Formula; Symmetry; System; Method; Remark; Result
copper cadmium zinc oxide CuCd2ZnO4; P3m1, #156; -; PBE+D3(BJ); -; "density of states within about 0.2 eV of the Fermi level 0.467 states/eV per atom; spin polarisation near the Fermi level -58.04 %; largest spin moment on one atom 0.362 μB"
HfCrCN; R3m, #160; -; DFT-PBE; -; "density of states within about 0.2 eV of the Fermi level 0.456 states/eV per atom; mean Fermi velocity 3.240 10⁵ m/s; spin polarisation near the Fermi level 55.53 %; largest spin moment on one atom 2.285 μB"
intermetallic TiWRh2; P4/mmm, #123; (001)-plane biaxial strain: -0.8%; DFT-PBEsol; -; "density of states within about 0.2 eV of the Fermi level 0.871 states/eV per atom; mean Fermi velocity 4.046 10⁵ m/s; energy relative to the unstrained cell 2.701 meV/atom; mean in-plane stress, positive in tension -3.515 GPa"
intermetallic PbSn; R-3m, #166; CuPt-type starting geometry; WC; -; "density of states within about 0.2 eV of the Fermi level 0.518 states/eV per atom; energy relative to the P4/mmm structure -102.1 meV/atom"
zirconium niobium nitride Zr4NbN5; I4/mmm, #139; -; DFT-PBEsol; -; density of states within about 0.2 eV of the Fermi level 0.347 states/eV per atom
NbMoS4; P-6m2; -; DFT-PBEsol; -; density of states within about 0.2 eV of the Fermi level 0.429 states/eV per atom
SnTe2; P-3m1; -; SCAN; -; "density of states within about 0.2 eV of the Fermi level 0.503 states/eV per atom; mean Fermi velocity 10.15 10⁵ m/s"
zinc tin nitride; Ima2, #46; cell parameters taken from ZnGeN2; DFT-r2SCAN; doubtful; density of states within about 0.2 eV of the Fermi level 0.072 states/eV per atom